Computed values

Q: What does r²SCAN give for YRuSn in Pnma?
A: The Y 4d partial density of states at the Fermi level per eV per Y atom is 0.49, the Ru 4d partial density of states at the Fermi level per eV per Ru atom is 0.79, the Sn 5s partial density of states at the Fermi level per eV per Sn atom is 0.033 and the Sn 5p partial density of states at the Fermi level per eV per Sn atom is 0.40.

Task: estimate the r²SCAN result for Sr2Zn5Ge3 in Ibam, orthorhombic.
Answer: Sr 4d partial density of states at the Fermi level per eV per Sr atom 0.28, Zn 3d partial density of states at the Fermi level per eV per Zn atom 0.009, Ge 4s partial density of states at the Fermi level per eV per Ge atom 0.026 and Ge 4p partial density of states at the Fermi level per eV per Ge atom 0.31

Q: What does r²SCAN give for Sr2CoGaN in P4/mmm, tetragonal?
A: The Sr 4d partial density of states at the Fermi level per eV per Sr atom is 0.26, the Co 3d partial density of states at the Fermi level per eV per Co atom is 0.28, the Ga 4s partial density of states at the Fermi level per eV per Ga atom is 0.050, the Ga 4p partial density of states at the Fermi level per eV per Ga atom is 0.83 and the N 2p partial density of states at the Fermi level per eV per N atom is 0.11.

Task: estimate the r²SCAN result for YCo3Ga2 in P6/mmm, hexagonal.
Answer: Y 4d partial density of states at the Fermi level per eV per Y atom 0.37, Co 3d partial density of states at the Fermi level per eV per Co atom 0.70, Ga 4s partial density of states at the Fermi level per eV per Ga atom 0.020 and Ga 4p partial density of states at the Fermi level per eV per Ga atom 0.24

Q: What does r²SCAN give for Zr5FeRu4 in P4/mmm?
A: The Zr 4d partial density of states at the Fermi level per eV per Zr atom is 0.25, the Fe 3d partial density of states at the Fermi level per eV per Fe atom is 0.33 and the Ru 4d partial density of states at the Fermi level per eV per Ru atom is 0.18.

Q: What does r²SCAN give for Mn2Co2NiRhGa2 in P-4m2, tetragonal?
A: The Mn 3d partial density of states at the Fermi level per eV per Mn atom is 0.36, the Co 3d partial density of states at the Fermi level per eV per Co atom is 0.40, the Ni 3d partial density of states at the Fermi level per eV per Ni atom is 0.19, the Rh 4d partial density of states at the Fermi level per eV per Rh atom is 0.43, the Ga 4s partial density of states at the Fermi level per eV per Ga atom is 0.022 and the Ga 4p partial density of states at the Fermi level per eV per Ga atom is 0.19.

Task: estimate the r²SCAN result for VFe3Ni12 in P4/mmm, tetragonal.
Answer: V 3d partial density of states at the Fermi level per eV per V atom 0.68, Fe 3d partial density of states at the Fermi level per eV per Fe atom 0.29 and Ni 3d partial density of states at the Fermi level per eV per Ni atom 0.57

Task: estimate the r²SCAN result for Sc2MoPt9 in P4/mmm, tetragonal.
Answer: Sc 3d partial density of states at the Fermi level per eV per Sc atom 0.065, Mo 4d partial density of states at the Fermi level per eV per Mo atom 1.00 and Pt 5d partial density of states at the Fermi level per eV per Pt atom 0.37

Q: What does r²SCAN give for CaLa2Pt in R3m, rhombohedral?
A: The Ca 3d partial density of states at the Fermi level per eV per Ca atom is 0.43, the La 5d partial density of states at the Fermi level per eV per La atom is 0.80, the La 4f partial density of states at the Fermi level per eV per La atom is 0.073 and the Pt 5d partial density of states at the Fermi level per eV per Pt atom is 0.056.

Task: estimate the r²SCAN result for Cu5Sb in Cmmm, orthorhombic.
Answer: Cu 3d partial density of states at the Fermi level per eV per Cu atom 0.10, Sb 5s partial density of states at the Fermi level per eV per Sb atom 0.054 and Sb 5p partial density of states at the Fermi level per eV per Sb atom 0.54

Task: estimate the r²SCAN result for Y2Pt9Al in Cmmm.
Answer: Y 4d partial density of states at the Fermi level per eV per Y atom 0.32, Pt 5d partial density of states at the Fermi level per eV per Pt atom 0.44 and Al 3p partial density of states at the Fermi level per eV per Al atom 0.24

Task: estimate the r²SCAN result for BaLaNi2Ge4 in Amm2, orthorhombic.
Answer: Ba 5d partial density of states at the Fermi level per eV per Ba atom 0.35, La 5d partial density of states at the Fermi level per eV per La atom 0.51, La 4f partial density of states at the Fermi level per eV per La atom 0.081, Ni 3d partial density of states at the Fermi level per eV per Ni atom 0.61, Ge 4s partial density of states at the Fermi level per eV per Ge atom 0.046 and Ge 4p partial density of states at the Fermi level per eV per Ge atom 0.31

Q: What does r²SCAN give for GaSi23 in Pm-3n, cubic?
A: The Ga 4s partial density of states at the Fermi level per eV per Ga atom is 0.028, the Ga 4p partial density of states at the Fermi level per eV per Ga atom is 1.05 and the Si 3p partial density of states at the Fermi level per eV per Si atom is 0.12.

Task: estimate the r2SCAN+rVV10 result for YSb2 in Cmce, orthorhombic.
Answer: Y 4d partial density of states at the Fermi level per eV per Y atom 0.15, Sb 5s partial density of states at the Fermi level per eV per Sb atom 0.023 and Sb 5p partial density of states at the Fermi level per eV per Sb atom 0.26

Q: What does r²SCAN give for MoPd6In in P4/mmm, tetragonal?
A: The Mo 4d partial density of states at the Fermi level per eV per Mo atom is 1.56, the Pd 4d partial density of states at the Fermi level per eV per Pd atom is 0.23, the In 5s partial density of states at the Fermi level per eV per In atom is 0.027 and the In 5p partial density of states at the Fermi level per eV per In atom is 0.30.

Q: What does r²SCAN give for Y2ScRuGa3Ge2 in Amm2, orthorhombic?
A: The Ge 4p partial density of states at the Fermi level per eV per Ge atom is 0.12.